We ran PBEsol on the V_Se^× defect (site 1 of 3) in Pb4SnSe5 in C2/m, no. 12 (supercell size: 30 atoms, reference: pure elements) and found that its formation energy E_f is 2.1 eV.
We ran PET-OMat-S (machine-learned potential) on the (110) surface of TaCo2Al in P4/mmm (9.8 Å film) and found that its surface energy σ is 2.2 J/m².
When the Se_S^× defect in Ge2SSe in Pmn21, no. 31 (+2.4% biaxial strain in the (010) plane of the ordered structure, 32-atom supercell) is calculated with rev-vdW-DF2, the average outward relaxation of the first-neighbor shell around the defect is 0.092 Å and the largest atomic shift in the host crystal is 0.103 Å.
When Sr substituting for La (8-fold site) in La5Pb3 in P63/mcm (1 in 20) is calculated with MACE-MPA-0 (machine-learned potential), the substitution energy is 0.2 eV.